Computed values

Calculations on monoclinic LaBS3O12 in C2/c with r2SCAN yield an electrons per atom (filled shells, La 5d) of 1.0, a band centre from the valence band top (filled shells, La 5d) of -4.53 eV, an electrons per atom (filled shells, La 4f) of 0.2, a band centre from the valence band top (filled shells, La 4f) of -2.80 eV, an electrons per atom (filled shells, B 2p) of 1.1 and a band centre from the valence band top (filled shells, B 2p) of -7.82 eV.

With r2SCAN+rVV10, we obtain for Na4YbSi2Te6 in C2 an electrons per atom (filled shells, Te 5p) of 4.7 and a band centre from the valence band top (filled shells, Te 5p) of -3.34 eV.

With r2SCAN, we obtain for orthorhombic SrAgIn in Pnma an electrons per atom (filled shells, Ag 4d) of 9.8, a band centre from the Fermi level (filled shells, Ag 4d) of -5.09 eV, an electrons per atom (filled shells, In 5s) of 1.5, a band centre from the Fermi level (filled shells, In 5s) of -5.43 eV, an electrons per atom (filled shells, In 5p) of 2.8 and a band centre from the Fermi level (filled shells, In 5p) of -1.87 eV.

Calculations on Rb2Tl2CdF6 in C2/m with r2SCAN yield an electrons per atom (filled shells, Cd 4d) of 9.9, a band centre from the valence band top (filled shells, Cd 4d) of -5.65 eV, an electrons per atom (filled shells, F 2p) of 5.7 and a band centre from the valence band top (filled shells, F 2p) of -2.15 eV.

With r2SCAN+rVV10, we obtain for CoNbSe4 in Pmn21 an electrons per atom (filled shells, Co 3d) of 7.7, a band centre from the Fermi level (filled shells, Co 3d) of -2.11 eV, an electrons per atom (filled shells, Nb 4d) of 4.1, an electrons per atom (filled shells, Se 4p) of 4.3 and a band centre from the Fermi level (filled shells, Se 4p) of -3.38 eV.

Calculations on monoclinic C8H6Cl2CuN2 in C2/m with r2SCAN+rVV10 yield an electrons per atom (filled shells, Cu 3d) of 9.3, a band centre from the valence band top (filled shells, Cu 3d) of -2.12 eV, an electrons per atom (filled shells, C 2p) of 2.7, a band centre from the valence band top (filled shells, C 2p) of -5.11 eV, an electrons per atom (filled shells, N 2p) of 3.5 and a band centre from the valence band top (filled shells, N 2p) of -5.46 eV.

Calculations on C4H7N9 in P21/c with r2SCAN+rVV10 yield an electrons per atom (filled shells, C 2p) of 2.6, a band centre from the valence band top (filled shells, C 2p) of -5.80 eV, an electrons per atom (filled shells, H 1s) of 0.6, a band centre from the valence band top (filled shells, H 1s) of -5.93 eV, an electrons per atom (filled shells, N 2p) of 3.1 and a band centre from the valence band top (filled shells, N 2p) of -4.64 eV.

Calculations on tetragonal SrCa2AsCl3 in P4/mmm with r2SCAN+rVV10 yield an electrons per atom (filled shells, As 4s) of 1.7, a band centre from the valence band top (filled shells, As 4s) of -9.37 eV, an electrons per atom (filled shells, As 4p) of 5.1, a band centre from the valence band top (filled shells, As 4p) of -1.21 eV, an electrons per atom (filled shells, Cl 3p) of 5.8 and a band centre from the valence band top (filled shells, Cl 3p) of -4.56 eV.

Calculations on C17H8Br2F4O2 in P-1 with r2SCAN+rVV10 yield an electrons per atom (filled shells, Br 4p) of 4.9, a band centre from the valence band top (filled shells, Br 4p) of -2.39 eV, an electrons per atom (filled shells, F 2p) of 5.2 and a band centre from the valence band top (filled shells, F 2p) of -6.15 eV.

Calculations on C8H14NO7V in P-1 with r2SCAN+rVV10 yield an electrons per atom (filled shells, N 2p) of 2.4, a band centre from the valence band top (filled shells, N 2p) of -5.68 eV, an electrons per atom (filled shells, H 1s) of 0.6, a band centre from the valence band top (filled shells, H 1s) of -4.94 eV, an electrons per atom (filled shells, V 3d) of 3.0 and a band centre from the valence band top (filled shells, V 3d) of -3.48 eV.

With r2SCAN, we obtain for orthorhombic CaNi5Sn in Pnma an electrons per atom (filled shells, Ni 3d) of 8.9, a band centre from the Fermi level (filled shells, Ni 3d) of -1.86 eV, an electrons per atom (filled shells, Sn 5s) of 1.5, a band centre from the Fermi level (filled shells, Sn 5s) of -8.24 eV, an electrons per atom (filled shells, Sn 5p) of 3.2 and a band centre from the Fermi level (filled shells, Sn 5p) of -3.75 eV.

Calculations on cubic ScZrCoPt in F-43m with r2SCAN yield an electrons per atom (filled shells, Pt 5d) of 8.9 and a band centre from the Fermi level (filled shells, Pt 5d) of -4.41 eV.

With r2SCAN+rVV10, we obtain for C12H8Br2O2S in C2/c an electrons per atom (filled shells, S 3p) of 1.7, a band centre from the valence band top (filled shells, S 3p) of -6.93 eV, an electrons per atom (filled shells, Br 4p) of 5.0 and a band centre from the valence band top (filled shells, Br 4p) of -2.07 eV.

Calculations on orthorhombic YCu2Sb2 in Cmcm with r2SCAN yield an electrons per atom (filled shells, Sb 5p) of 3.6 and a band centre from the Fermi level (filled shells, Sb 5p) of -3.37 eV.

With r2SCAN, we obtain for orthorhombic ZrCuSn in Pnma an electrons per atom (filled shells, Zr 4d) of 3.2, a band centre from the Fermi level (filled shells, Zr 4d) of -2.05 eV, an electrons per atom (filled shells, Cu 3d) of 9.7, a band centre from the Fermi level (filled shells, Cu 3d) of -3.60 eV, an electrons per atom (filled shells, Sn 5s) of 1.3 and a band centre from the Fermi level (filled shells, Sn 5s) of -8.40 eV.

With r2SCAN, we obtain for monoclinic Sr2Ag2Zn in C2/m an electrons per atom (filled shells, Ag 4d) of 9.9, a band centre from the Fermi level (filled shells, Ag 4d) of -5.06 eV, an electrons per atom (filled shells, Zn 3d) of 10 and a band centre from the Fermi level (filled shells, Zn 3d) of -7.49 eV.

With r2SCAN, we obtain for orthorhombic Ti3Cu3Ga2 in Pmmm an electrons per atom (filled shells, Ga 4p) of 2.7 and a band centre from the Fermi level (filled shells, Ga 4p) of -3.05 eV.

With r2SCAN, we obtain for cubic HoMn2 in Fd-3m an electrons per atom (filled shells, Ho 5d) of 2.4, a band centre from the Fermi level (filled shells, Ho 5d) of -1.72 eV, an electrons per atom (filled shells, Mn 3d) of 5.5 and a band centre from the Fermi level (filled shells, Mn 3d) of -3.30 eV.

Calculations on Y2MgAg6 in C2/m with r2SCAN yield an electrons per atom (filled shells, Y 4d) of 2.4, a band centre from the Fermi level (filled shells, Y 4d) of -2.11 eV, an electrons per atom (filled shells, Ag 4d) of 9.8 and a band centre from the Fermi level (filled shells, Ag 4d) of -5.09 eV.

Calculations on cubic LaAu4In in F-43m with r2SCAN yield an electrons per atom (filled shells, La 5d) of 2.2, a band centre from the Fermi level (filled shells, La 5d) of -3.46 eV, an electrons per atom (filled shells, La 4f) of 0.2, a band centre from the Fermi level (filled shells, La 4f) of -2.35 eV, an electrons per atom (filled shells, Au 5d) of 9.7 and a band centre from the Fermi level (filled shells, Au 5d) of -4.78 eV.

With r2SCAN, we obtain for orthorhombic Sc11Pt4Ga9 in Cmmm an electrons per atom (filled shells, Ga 4p) of 2.5 and a band centre from the Fermi level (filled shells, Ga 4p) of -2.66 eV.

With r2SCAN, we obtain for tetragonal Ca2RhIr3P4 in P-4m2 an electrons per atom (filled shells, Rh 4d) of 8.3, a band centre from the Fermi level (filled shells, Rh 4d) of -3.35 eV, an electrons per atom (filled shells, Ir 5d) of 8.0, a band centre from the Fermi level (filled shells, Ir 5d) of -3.77 eV, an electrons per atom (filled shells, P 3p) of 3.7 and a band centre from the Fermi level (filled shells, P 3p) of -5.11 eV.

Calculations on cubic ZnTa2N4 in Fd-3m with r2SCAN yield an electrons per atom (filled shells, Zn 3d) of 10, a band centre from the valence band top (filled shells, Zn 3d) of -5.62 eV, an electrons per atom (filled shells, Ta 5d) of 2.6, a band centre from the valence band top (filled shells, Ta 5d) of -3.94 eV, an electrons per atom (filled shells, N 2p) of 4.3 and a band centre from the valence band top (filled shells, N 2p) of -3.05 eV.

With r2SCAN, we obtain for monoclinic Ag2Zr(BO3)2 in C2/m an electrons per atom (filled shells, O 2p) of 5.0 and a band centre from the valence band top (filled shells, O 2p) of -3.46 eV.

Calculations on K2Mn(SO4)F3 in P21/c with r2SCAN+U yield an electrons per atom (filled shells, K 3p) of 6.0, a band centre from the valence band top (filled shells, K 3p) of -11.50 eV, an electrons per atom (filled shells, Mn 3d) of 4.8, a band centre from the valence band top (filled shells, Mn 3d) of -3.69 eV, an electrons per atom (filled shells, S 3p) of 1.2 and a band centre from the valence band top (filled shells, S 3p) of -6.54 eV.

With r2SCAN, we obtain for orthorhombic Pd4Au3 in Immm an electrons per atom (filled shells, Pd 4d) of 9.4, a band centre from the Fermi level (filled shells, Pd 4d) of -2.04 eV, an electrons per atom (filled shells, Au 5d) of 9.7 and a band centre from the Fermi level (filled shells, Au 5d) of -3.88 eV.

Calculations on CuBeCr4S8 in F-43m with r2SCAN yield an electrons per atom (filled shells, Cu 3d) of 9.6, a band centre from the Fermi level (filled shells, Cu 3d) of -2.25 eV, an electrons per atom (filled shells, Cr 3d) of 4.7, a band centre from the Fermi level (filled shells, Cr 3d) of -2.34 eV, an electrons per atom (filled shells, S 3p) of 4.7 and a band centre from the Fermi level (filled shells, S 3p) of -3.37 eV.

With r2SCAN, we obtain for orthorhombic LuNiGa2 in Cmcm an electrons per atom (filled shells, Lu 5d) of 2.3, a band centre from the Fermi level (filled shells, Lu 5d) of -2.81 eV, an electrons per atom (filled shells, Lu 4f) of 14, a band centre from the Fermi level (filled shells, Lu 4f) of -4.77 eV, an electrons per atom (filled shells, Ni 3d) of 8.8 and a band centre from the Fermi level (filled shells, Ni 3d) of -2.03 eV.

Calculations on KSbBrF3 in P-1 with r2SCAN yield an electrons per atom (filled shells, Br 4p) of 5.6, a band centre from the valence band top (filled shells, Br 4p) of -0.91 eV, an electrons per atom (filled shells, F 2p) of 5.6 and a band centre from the valence band top (filled shells, F 2p) of -4.11 eV.

With r2SCAN, we obtain for Ni5Cu2Ga2 in C2/m an electrons per atom (filled shells, Ga 4p) of 2.6 and a band centre from the Fermi level (filled shells, Ga 4p) of -4.29 eV.

With r2SCAN, we obtain for orthorhombic HfZr2Ir2PdAl3 in Amm2 an electrons per atom (filled shells, Pd 4d) of 9.3, a band centre from the Fermi level (filled shells, Pd 4d) of -4.30 eV, an electrons per atom (filled shells, Al 3p) of 2.3 and a band centre from the Fermi level (filled shells, Al 3p) of -3.15 eV.

Calculations on tetragonal Ba2AuZn3Ga4 in P-4m2 with r2SCAN yield an electrons per atom (filled shells, Ga 4s) of 1.6, a band centre from the Fermi level (filled shells, Ga 4s) of -5.96 eV, an electrons per atom (filled shells, Ga 4p) of 2.8 and a band centre from the Fermi level (filled shells, Ga 4p) of -2.34 eV.